formula  system  functional  remark  long-range migration barrier from the deepest site (charge +1) [eV]
low-density amorphous InGaZnO4 (mass density 5.53 g/cm³) containing an H_i defect  sample #3, 168 atoms  DD-PBE0  a learned potential made the glass; the activation energy is too high, to judge by measurements; the highest saddle's energy is only estimated  1.49